First-principles data

crystal	case	functional	remark	result
amorphous SiO2 with 4.1 OH per nm²	reaction AlH3(NMe3) → AlH3* + NMe3 (AlH3(NMe3) = trihydrido(trimethylamine)aluminium), 1.45 nm² cell	ωB97M-V//r2SCAN+rVV10	not checked against measurements; one patch of a glass that a learned potential made; the slab has a lower form	reaction energy with the products still adsorbed, referenced to the separated reactants -0.33 eV; E(separated products) − E(separated reactants) 0.30 eV; desorption energy of the gaseous by-product 0.63 eV
non-crystalline HfO2 with an areal fluorine density of 6.7 atoms nm⁻²	reaction F* + HfCp(NMe2)3 → NMe2* + Hf(C5H5)F(NMe2)2 (HfCp(NMe2)3 = (cyclopentadienyl)tris(dimethylamido)hafnium), 1.19 nm² cell	HSE06-D3(BJ)//r2SCAN+rVV10	not checked against measurements; one patch of a glass that a learned potential made; the slab has a lower form	reaction energy with the products still adsorbed, referenced to the separated reactants -1.84 eV; E(separated products) − E(separated reactants) -0.23 eV; desorption energy of the gaseous by-product 1.60 eV
a-MoO3 surface (4.1 OH nm⁻²) representing the native oxide of molybdenum	reaction [C2H5O]* + Ru(tmm)(CO)3 → [C2H5O]Ru(tmm)(CO)2* + CO (Ru(tmm)(CO)3 = tricarbonyl(trimethylenemethane)ruthenium) at a full inhibitor layer of ethanol (bound by EtOH + OH* → C2H5O* + H2O; 3.4 per nm²), less one molecule per cell,, 1.46 nm² cell	rev-vdW-DF2//r2SCAN+rVV10	not checked against measurements; one patch of a glass that a learned potential made	reaction energy with the products still adsorbed, referenced to the separated reactants 1.08 eV; E(separated products) − E(separated reactants) 1.23 eV
bare Mo(110)	reaction C11H19O2* + H2 → Hthd + H* at a full inhibitor layer of 2,2,6,6-tetramethyl-3,5-heptanedione (enol) (bound by Hthd → C11H19O2* + ½ H2; 1.3 per nm²), 1.54 nm² cell	rev-vdW-DF2//r2SCAN+rVV10	r2SCAN+rVV10 missed its lab check on layers' densities and losses	reaction energy with the products still adsorbed, referenced to the separated reactants 0.22 eV; E(separated products) − E(separated reactants) 2.72 eV; desorption energy of the gaseous by-product 2.50 eV
clean Ru(0001) surface	reaction [C2H5S]* + Hf(NMe2)4 → NMe2* + [C2H5S]Hf(NMe2)3 (Hf(NMe2)4 = tetrakis(dimethylamido)hafnium) at a full inhibitor layer of diethyl disulfide (bound by Et2S2 → 2 C2H5S*; 2.5 per nm²), less one molecule per cell,, 1.57 nm² cell	r2SCAN+rVV10	not checked against measurements	reaction energy with the products still adsorbed, referenced to the separated reactants -0.42 eV
OH-terminated wurtzite ZnO(0001) with a bridging hydroxyl density of 5.6 nm⁻²	reaction O-H* + MoCl5 → O-MoCl4* + HCl, 1.08 nm² cell	rev-vdW-DF2//r2SCAN+rVV10	not checked against measurements; the polar slab has an unscreened field	reaction energy with the products still adsorbed, referenced to the separated reactants -2.81 eV; E(separated products) − E(separated reactants) -2.51 eV; desorption energy of the gaseous by-product 0.29 eV
bare TiN(100) slab	reaction [C5H7O2]* + Ru(cymene)(chd) → [C5H7O2]Ru(cymene)* + chd (Ru(cymene)(chd) = (1,3-cyclohexadiene)(p-cymene)ruthenium) at a full inhibitor layer of acetylacetone (enol) (bound by Hacac → C5H7O2* + ½ H2; 3.4 per nm²), less one molecule per cell,, 1.78 nm² cell	rev-vdW-DF2//r2SCAN+rVV10	not checked against measurements; a spectator ligand has slipped on or left its metal	E(separated products) − E(separated reactants) 2.38 eV
wurtzite CoO(0001) with 5.7 bridging OH per nm² (a model of cobalt's native oxide)	reaction Ru(tmm)(CO)3 → C7H5O3Ru* + H* (by C-H scission, and then H2O leaves to the gas; Ru(tmm)(CO)3 = tricarbonyl(trimethylenemethane)ruthenium) at a full inhibitor layer of 3-hexyne (bound by hexyne + H* → C6H11*; 2.8 per nm²), less one molecule per cell,, 1.40 nm² cell	HSE06-D3(BJ)//r2SCAN+rVV10	not checked against measurements	reaction energy with the products still adsorbed, referenced to the separated reactants 0.17 eV; E(separated products) − E(separated reactants) 0.91 eV